First-principles data

- clean amorphous InGaZnO4, C atom (in CH3AlCl; bonded to 3 H and Al) of reacted AlMe2Cl (split into CH3AlCl (on O) and CH3 (on O)), adsorbed at a surface density of 0.86 × 10¹⁴ per cm²: PBEsol ΔSCF on r²SCAN+rVV10 geometries (remark: not checked against measurements; one small patch, and a learned potential made the glass; other products may be lower) C 1s XPS chemical shift vs. gas-phase Al(CH3)2Cl (its C bonded to 3 H and Al) -0.59 eV